formula  space group  functional  result
YCuAl2  Cmcm  r²SCAN  mean Bader basin volume (Y) 16.6 Å³; mean Bader basin volume (Cu) 25.9 Å³; mean Bader basin volume (Al) 15.3 Å³
Ni3CoF8  C222  r²SCAN+U  mean Bader basin volume (Ni) 9.1 Å³; mean Bader basin volume (Co) 9.2 Å³; mean Bader basin volume (F) 14.1 Å³
Yb6RuO12  R-3  r²SCAN  mean Bader basin volume (Yb) 11.9 Å³; mean Bader basin volume (Ru) 10.2 Å³; mean Bader basin volume (O) 13.2 Å³
C4H12O14P2Zn  P-1  r²SCAN+rVV10  mean Bader basin volume (Zn) 8.6 Å³; mean Bader basin volume (H) 2.9 Å³; mean Bader basin volume (C) 6.0 Å³; mean Bader basin volume (P) 2.9 Å³; mean Bader basin volume (O) 16.0 Å³
Y2Pt2Zn  Immm  r²SCAN  mean Bader basin volume (Y) 15.6 Å³; mean Bader basin volume (Pt) 27.2 Å³; mean Bader basin volume (Zn) 17.1 Å³
Ca2Ir3PdSi4  P-4m2  r²SCAN  mean Bader basin volume (Ca) 12.5 Å³; mean Bader basin volume (Ir) 25.6 Å³; mean Bader basin volume (Pd) 18.9 Å³; mean Bader basin volume (Si) 12.0 Å³
BaSbF6  C2/m  r²SCAN  mean Bader basin volume (Ba) 26.8 Å³; mean Bader basin volume (Sb) 11.5 Å³; mean Bader basin volume (F) 18.1 Å³
Y4Mg  R-3m  r²SCAN  mean Bader basin volume (Y) 30.7 Å³; mean Bader basin volume (Mg) 33.1 Å³
(O2)Zn2F6  P2/c  r²SCAN+rVV10  mean Bader basin volume (Zn) 8.0 Å³; mean Bader basin volume (O) 13.3 Å³; mean Bader basin volume (F) 15.0 Å³
Co13Ga9  C2/m  r²SCAN  mean Bader basin volume (Co) 11.9 Å³; mean Bader basin volume (Ga) 12.6 Å³
Hf3Ni6P5  Pmmn  r²SCAN  mean Bader basin volume (Hf) 12.7 Å³; mean Bader basin volume (Ni) 11.0 Å³; mean Bader basin volume (P) 15.5 Å³
Rb2K2ZnSb2  R-3m  r²SCAN+rVV10  mean Bader basin volume (Rb) 34.6 Å³; mean Bader basin volume (K) 27.3 Å³; mean Bader basin volume (Zn) 30.5 Å³; mean Bader basin volume (Sb) 69.6 Å³
Pd2CrSe2  Ibam  r²SCAN  mean Bader basin volume (Pd) 17.1 Å³; mean Bader basin volume (Cr) 10.4 Å³; mean Bader basin volume (Se) 20.3 Å³
KBaUO4  I4mm  r²SCAN+U  mean Bader basin volume (K) 20.0 Å³; mean Bader basin volume (Ba) 26.3 Å³; mean Bader basin volume (U) 15.1 Å³; mean Bader basin volume (O) 16.7 Å³
Rb3MgHg2Cl9  P-3m1  r²SCAN+rVV10  mean Bader basin volume (Rb) 29.4 Å³; mean Bader basin volume (Mg) 5.4 Å³; mean Bader basin volume (Hg) 18.6 Å³; mean Bader basin volume (Cl) 31.2 Å³
Hf3Fe2Ir  P4/mmm  r²SCAN  mean Bader basin volume (Hf) 13.5 Å³; mean Bader basin volume (Fe) 17.1 Å³; mean Bader basin volume (Ir) 22.4 Å³
PuOs2Si2  I4/mmm  r²SCAN  mean Bader basin volume (Pu) 19.4 Å³; mean Bader basin volume (Os) 20.6 Å³; mean Bader basin volume (Si) 12.1 Å³
YSc5Mg4  P4/mmm  r²SCAN  mean Bader basin volume (Y) 25.7 Å³; mean Bader basin volume (Sc) 21.0 Å³; mean Bader basin volume (Mg) 28.1 Å³
Ac4N2S3  Pnnm  r²SCAN+rVV10  mean Bader basin volume (Ac) 25.1 Å³; mean Bader basin volume (N) 19.6 Å³; mean Bader basin volume (S) 30.8 Å³
CrMnNi4Sn2  R-3m  r²SCAN  mean Bader basin volume (Cr) 11.3 Å³; mean Bader basin volume (Mn) 11.2 Å³; mean Bader basin volume (Ni) 13.2 Å³; mean Bader basin volume (Sn) 16.9 Å³
Ba2Sb  I4/mmm  r²SCAN+rVV10  mean Bader basin volume (Ba) 34.7 Å³; mean Bader basin volume (Sb) 58.4 Å³
BaHf2F10  C2/c  r²SCAN  mean Bader basin volume (Ba) 24.5 Å³; mean Bader basin volume (Hf) 9.6 Å³; mean Bader basin volume (F) 15.1 Å³
GeP2  Pa-3  r²SCAN  mean Bader basin volume (Ge) 14.0 Å³; mean Bader basin volume (P) 19.6 Å³
La2Pd4CuSb3  P-4m2  r²SCAN  mean Bader basin volume (La) 22.9 Å³; mean Bader basin volume (Pd) 20.9 Å³; mean Bader basin volume (Cu) 15.6 Å³; mean Bader basin volume (Sb) 23.9 Å³